Simulation summary

amorphous WO3 with 4.1 OH per nm² (a model of tungsten's native oxide) versus amorphous Si3N4 with 4.3 NH2 and 4.3 NH per nm², initial uptake of MoF6 with no inhibitor, precursor at 10 Pa by transition-state theory on rev-vdW-DF2//r2SCAN+rVV10 (no better than guessing on published processes) (remark: this method missed its lab check on sticking probabilities; first steps on ideal surfaces, not a film's selectivity; one patch of a glass that a learned potential made; the limits are for a further step that takes 1 s or no time; the slab has a lower form; this approach missed its lab check on selectivity; uptake on oxidised W may be too high) -> lower limit of log10 of the uptake rate on oxidized W over that on Si3N4 at 250 °C -7.9, lower limit of log10 of the uptake rate on oxidized W over that on Si3N4 at 400 °C -5.9, lower limit of log10 of the uptake rate on oxidized W over that on Si3N4 at 550 °C -4.6, upper limit of the common logarithm of the ratio of the uptake rate on oxidized tungsten to that on Si3N4 at 250 °C 2.0, upper limit of the common logarithm of the ratio of the uptake rate on oxidized tungsten to that on Si3N4 at 400 °C 2.1, upper limit of the common logarithm of the ratio of the uptake rate on oxidized tungsten to that on Si3N4 at 550 °C 2.1